Computed values

r²SCAN gives an As dangling bond (backed by one Al, one Ga and one In) with added SH near the interface of Al2O3 on As-terminated In0.5Ga0.5As(001) (in the In0.5Ga0.5As, 1.1 Å away from interface 1 with Al2O3, top (001) face, arsenic termination) (remark: one site in one model; shallow levels aren't counted; a lower structure may be missing; the passivant doesn't stay bonded at the defect; the defect moves or rebonds away from this site) a stable charge state for E_F from E_V to E_C in In0.5Ga0.5As of 0.00 e.